Calculated properties

monoclinic calcium manganese oxide (CaMn₃O₆) [No. 14]
functional: r2SCAN+U
G-modulus: 71 GPa
modulus of elasticity: 181 GPa

monoclinic FeCo₄₇Si₂₃B [No. 6]
functional: r2SCAN meta-GGA
G-modulus: 112 GPa
modulus of elasticity: 290 GPa

monoclinic hafnium telluride (HfTe₆) [No. 12]
functional: r2SCAN+D4
G-modulus: 14 GPa
modulus of elasticity: 34 GPa

monoclinic ZnSc₄Hf(AsO₄)₆ [No. 8]
functional: r2SCAN meta-GGA
G-modulus: 39 GPa
modulus of elasticity: 91 GPa

AlSiSe [R-3m]
functional: r2SCAN+rVV10
G-modulus: 24 GPa
modulus of elasticity: 60 GPa

tetragonal titanium niobium nitride (TiNbN₂) [No. 123]
functional: r2SCAN meta-GGA
G-modulus: 175 GPa
modulus of elasticity: 442 GPa

Sr3GeN3 [R-3]
functional: r2SCAN meta-GGA
G-modulus: 42 GPa
modulus of elasticity: 106 GPa

orthorhombic In₄Ga₂SbAs₅ [No. 25]
functional: r2SCAN meta-GGA
G-modulus: 32 GPa
modulus of elasticity: 81 GPa

tetragonal nickel zinc aluminum germanide (Ni₄Zn₂AlGe) [No. 123]
functional: DFT (PBEsol)
G-modulus: 47 GPa
modulus of elasticity: 131 GPa

tetragonal manganese vanadium nitride (Mn₄VN₅) [No. 129]
functional: r2SCAN meta-GGA
G-modulus: 133 GPa
modulus of elasticity: 330 GPa

La2IrAg [P21/m]
functional: r2SCAN meta-GGA
G-modulus: 16 GPa
modulus of elasticity: 45 GPa

V4WC4 [I4/m]
functional: r2SCAN meta-GGA
G-modulus: 182 GPa
modulus of elasticity: 447 GPa